We ran r2SCAN on W2RuB2 (Pnnm) and found that its interband ε2 (0.5 eV) is 107, its interband ε2 (0.75 eV) is 65, its interband ε2 (1 eV) is 44, its interband ε2 (1.25 eV) is 43, its interband ε2 (1.5 eV) is 33 and its interband ε2 (2 eV) is 31.
When CaAgZn10 (Pmmm, No. 47) is calculated with r2SCAN, the interband ε2 (0.5 eV) is 117, the interband ε2 (0.75 eV) is 62, the interband ε2 (1 eV) is 39, the interband ε2 (1.25 eV) is 34, the interband ε2 (1.5 eV) is 30 and the interband ε2 (2 eV) is 25.
We ran r2SCAN on Sr2Au2Ga (C2/c) and found that its interband ε2 (3 eV) is 4.6 and its interband ε2 (5 eV) is 4.9.
We ran r2SCAN on Ag7SeS2F2 (Imm2, No. 44) and found that its interband ε2 (3 eV) is 5.8 and its interband ε2 (5 eV) is 5.3.